DFT-PBEsol gives zircon-type ScVO₄ (space group I4₁/amd, tetragonal) (at 6 GPa) a lowest optical phonon at the zone centre (negative if imaginary) of 61.43 cm⁻¹.
DFT-HSE06 predicts that tetragonal Na₂CaMgAs₂ (space group P4̄m2, tetragonal) (remark: without LO-TO splitting) has a highest zone-center phonon of 275 cm-1.
r²SCAN+D4 predicts that trigonal CdP₂O₆ (space group P3̄1m, trigonal) has an electron effective mass of 0.38 m_e.
DFT-r2SCAN predicts that orthorhombic Ge₅C (space group Imm2, orthorhombic) has a volume of 19 Å³/atom.
HSEsol gives trigonal KLiCdSe₂ (space group P3m1, trigonal) a computed band gap of 1.9 eV.
HSEsol gives Cs2Rb2NaLi3S4 (space group Fmm2) a computed band gap of 3.5 eV.
DFT-PBEsol gives Ca2In4S5O3 (space group Cm) a formation energy of -1.3 eV/atom.
TASK gives orthorhombic CN (space group Pnnm, orthorhombic) (+0.5% biaxial strain in the (010) plane) a computed smallest direct gap of 4.944 eV.